HSE06 band edges on the r2SCAN+rVV10 line-up predicts that a monoclinic P21/c HfO2 (001) film sandwiched between short-circuited Ru(0001) electrodes (8 cation planes thick, clamped to the polar phase's lattice, twofold axis a along the polar phase's long axis, hcp Ru strained to fit the film, abrupt single-domain model) (remark: this method missed its lab check; the electrode is strained by up to 6.4%) has a two-interface average electron barrier Φe of 1.85 eV and a hole barrier height averaged over both interfaces of 3.90 eV. PBEsol with a finer k-mesh on r2SCAN+rVV10 geometries gives a short-circuited TiN(111)/Al0.67Sc0.33N(0001)/TiN(111) capacitor with a wurtzite film and Ti-terminated electrodes (8 cation planes thick, ordered alloy with zigzag chains of the rarer cation, rock-salt TiN strained to fit the film, single domain, with Y in place of all the outermost cations at its top interface, polarized toward the top interface) (remark: the same calculation in HSE06 missed its lab check; the electrode is strained by up to 5.6%; an interface reacted) an EC − EF at the interface that the polarisation points away from of 0.57 eV, an electron SBH at the interface on the head side of the polarization vector of 0.84 eV, a Φp (P pointing away from the interface) of 2.31 eV and a p-type Schottky barrier with polarisation pointing towards the interface of 2.04 eV. TASK on r2SCAN+rVV10 geometries gives the Pt(111)/Pca2_1-Hf0.5Zr0.5O2(111)/Pt(111) junction in short circuit (6 cation planes thick, ordered alloy, fcc Pt strained to fit the film, abrupt single-domain model, polarization counted from cubic fluorite, with 1/2 N added for each outermost cation at its top interface, polarized toward the top interface) (remark: the same calculation in HSE06 missed its lab check; an electrode reconstructed) an EC − EF at the interface that the polarisation points away from of 2.86 eV, an electron SBH at the interface on the head side of the polarization vector of 2.52 eV, a Φp (P pointing away from the interface) of 2.49 eV and a p-type Schottky barrier with polarisation pointing towards the interface of 2.83 eV. RPBE on r2SCAN+rVV10 geometries gives a shorted MIM structure with cobalt-terminated CoAl(001) plates and a (001)-oriented P4mm KNbO3 insulator (16 cation planes thick, ending in NbO2 below and KO above, CsCl-type CoAl strained to fit the film, abrupt single-domain model, polarized toward the top interface, reached by spontaneous reversal from the opposite polarity) (remark: the same calculation in HSE06 missed its lab check; sensitive to the k-mesh; carriers spilled into the film in r2SCAN+rVV10, so barriers and fields reflect a pinned band edge, not the interface) an EC − EF at the interface that the polarisation points away from of 0.29 eV, an electron SBH at the interface on the head side of the polarization vector of -0.21 eV, a Φp (P pointing away from the interface) of 1.35 eV and a p-type Schottky barrier with polarisation pointing towards the interface of 1.85 eV. r2SCAN+rVV10 predicts that a shorted capacitor of polar (Pca21) ZrO2 (001) between Pd(111) electrodes (8 cation planes thick, fcc Pd strained to fit the film, abrupt single-domain model, polarization counted from cubic fluorite) (remark: the same calculation in HSE06 missed its lab check; the electrode is strained by up to 5.9%) has an EC − EF at the interface that the polarisation points away from of 2.15 eV, an electron SBH at the interface on the head side of the polarization vector of 2.83 eV, a Φp (P pointing away from the interface) of 2.25 eV and a p-type Schottky barrier with polarisation pointing towards the interface of 1.57 eV. TASK on r2SCAN+rVV10 geometries gives an orthorhombic (Pca2_1) Hf0.5Zr0.5O2(111) ferroelectric capacitor with Ru(0001) electrodes at zero bias (6 cation planes thick, ordered alloy, hcp Ru strained to fit the film, abrupt single-domain model, polarization counted from cubic fluorite, with Mo in place of all the outermost cations and 1 O added for each outermost cation at its top interface, polarized away from the top interface) (remark: the same calculation in HSE06 missed its lab check) an EC − EF at the interface that the polarisation points away from of 2.99 eV, an electron SBH at the interface on the head side of the polarization vector of 2.50 eV, a Φp (P pointing away from the interface) of 2.35 eV and a p-type Schottky barrier with polarisation pointing towards the interface of 2.84 eV. r2SCAN+rVV10 gives a shorted capacitor of polar (Pca21) ZrO2 (001) between Mo(110) electrodes (8 cation planes thick, bcc Mo strained to fit the film, abrupt single-domain model, polarization counted from cubic fluorite, with 1/2 O added for each outermost cation at its top interface, polarized toward the top interface) (remark: the same calculation in HSE06 missed its lab check) an EC − EF at the interface that the polarisation points away from of 1.41 eV, an electron SBH at the interface on the head side of the polarization vector of 1.37 eV, a Φp (P pointing away from the interface) of 3.00 eV and a p-type Schottky barrier with polarisation pointing towards the interface of 3.04 eV. r2SCAN+rVV10 predicts that a shorted capacitor of tetragonal (P4mm) BaTiO3 (001) between Ru(0001) electrodes (11 cation planes thick, ending in TiO2, hcp Ru strained to fit the film, abrupt single-domain model) (remark: the same calculation in HSE06 missed its lab check; carriers spilled into the film in r2SCAN+rVV10, so barriers and fields reflect a pinned band edge, not the interface) has an EC − EF at the interface that the polarisation points away from of 0.04 eV, an electron SBH at the interface on the head side of the polarization vector of -0.28 eV, a Φp (P pointing away from the interface) of 2.15 eV and a p-type Schottky barrier with polarisation pointing towards the interface of 2.47 eV. LDA on r2SCAN+rVV10 geometries gives a short-circuited SrMoO3/KNbO3/SrMoO3 (001) capacitor with a tetragonal P4mm film and SrO-terminated electrodes (17 cation planes thick, ending in NbO2, cubic perovskite SrMoO3 strained to fit the film, started as one domain, polarity named as it started) (remark: the same calculation in HSE06 missed its lab check; the film split into two opposed domains, so its polarization and field are only means; sensitive to the k-mesh; carriers spilled into the film in r2SCAN+rVV10, so barriers and fields reflect a pinned band edge, not the interface; rough, as the potential in the film isn't linear) an EC − EF at the interface that the polarisation points away from of -0.41 eV, an electron SBH at the interface on the head side of the polarization vector of -0.42 eV, a Φp (P pointing away from the interface) of 1.91 eV and a p-type Schottky barrier with polarisation pointing towards the interface of 1.92 eV. LDA on r2SCAN+rVV10 geometries gives a shorted capacitor of wurtzite AlN (0001) between Ti-ended TiN(111) electrodes (8 cation planes thick, rock-salt TiN strained to fit the film, abrupt single-domain model, with 1 N added for each outermost cation at its top interface, polarized toward the top interface) (remark: the same calculation in HSE06 missed its lab check) an EC − EF at the interface that the polarisation points away from of 1.98 eV, an electron SBH at the interface on the head side of the polarization vector of 2.84 eV, a Φp (P pointing away from the interface) of 2.36 eV and a p-type Schottky barrier with polarisation pointing towards the interface of 1.51 eV. PBEsol with a finer k-mesh on r2SCAN+rVV10 geometries gives the Ir(111)/Pca2_1-Hf0.5Zr0.5O2(111)/Ir(111) junction in short circuit (6 cation planes thick, ordered alloy, fcc Ir strained to fit the film, abrupt single-domain model, polarization counted from cubic fluorite, with 1/2 O added for each outermost cation at its top interface, polarized away from the top interface) (remark: the same calculation in HSE06 missed its lab check) an EC − EF at the interface that the polarisation points away from of 2.51 eV, an electron SBH at the interface on the head side of the polarization vector of 2.00 eV, a Φp (P pointing away from the interface) of 1.48 eV and a p-type Schottky barrier with polarisation pointing towards the interface of 1.99 eV. r2SCAN+rVV10 gives ferroelectric orthorhombic (Pca2_1) Hf0.5Zr0.5O2(001) sandwiched between RuAl(110) electrodes under short-circuit conditions (8 cation planes thick, ordered alloy, CsCl-type RuAl strained to fit the film, abrupt single-domain model, polarization counted from cubic fluorite, with 1/2 O removed and 1/2 F added for each outermost cation at its top interface, polarized toward the top interface) (remark: the same calculation in HSE06 missed its lab check) an EC − EF at the interface that the polarisation points away from of 1.69 eV, an electron SBH at the interface on the head side of the polarization vector of 2.26 eV, a Φp (P pointing away from the interface) of 2.92 eV and a p-type Schottky barrier with polarisation pointing towards the interface of 2.36 eV. TASK on r2SCAN+rVV10 geometries gives a shorted capacitor of wurtzite Al0.86B0.14N (0001) between MoSi2(110) electrodes (8 cation planes thick, ordered alloy with zigzag chains of the rarer cation, tetragonal MoSi2 strained to fit the film, abrupt single-domain model) (remark: the same calculation in HSE06 missed its lab check; an electrode reconstructed) an EC − EF at the interface that the polarisation points away from of 3.67 eV, an electron SBH at the interface on the head side of the polarization vector of 3.25 eV, a Φp (P pointing away from the interface) of 2.43 eV and a p-type Schottky barrier with polarisation pointing towards the interface of 2.86 eV. HSE06 band edges on the r2SCAN+rVV10 line-up gives ferroelectric orthorhombic (Pca2_1) Hf0.5Zr0.5O2(001) sandwiched between HfN(110) electrodes under short-circuit conditions (8 cation planes thick, ordered alloy, rock-salt HfN strained to fit the film, abrupt single-domain model, polarization counted from cubic fluorite) (remark: this method missed its lab check; the electrode is strained by up to 5.1%; electrons in the film probably pin an interface's barrier) an EC − EF at the interface that the polarisation points away from of 1.23 eV, an electron SBH at the interface on the head side of the polarization vector of 0.67 eV, a Φp (P pointing away from the interface) of 4.50 eV and a p-type Schottky barrier with polarisation pointing towards the interface of 5.07 eV. r2SCAN+rVV10 gives a short-circuited SrRuO3/PbTiO3/SrRuO3 (001) capacitor with a tetragonal P4mm film and RuO2-terminated electrodes (17 cation planes thick, ending in PbO, cubic perovskite SrRuO3 strained to fit the film, abrupt single-domain model, with La in place of all the outermost cations at its top interface, polarized away from the top interface) (remark: the same calculation in HSE06 missed its lab check; sensitive to spin; carriers spilled into the film in r2SCAN+rVV10, so barriers and fields reflect a pinned band edge, not the interface) an EC − EF at the interface that the polarisation points away from of 0.79 eV, an electron SBH at the interface on the head side of the polarization vector of -0.07 eV, a Φp (P pointing away from the interface) of 1.22 eV and a p-type Schottky barrier with polarisation pointing towards the interface of 2.08 eV. PBEsol on r2SCAN+rVV10 geometries gives an orthorhombic (Pca2_1) ZrO2(111) ferroelectric capacitor with Ru(0001) electrodes at zero bias (6 cation planes thick, hcp Ru strained to fit the film, abrupt single-domain model, polarization counted from cubic fluorite, with 1/2 N added for each outermost cation at its top interface, polarized toward the top interface) (remark: the same calculation in HSE06 missed its lab check) an EC − EF at the interface that the polarisation points away from of 1.44 eV, an electron SBH at the interface on the head side of the polarization vector of 1.75 eV, a Φp (P pointing away from the interface) of 2.39 eV and a p-type Schottky barrier with polarisation pointing towards the interface of 2.08 eV.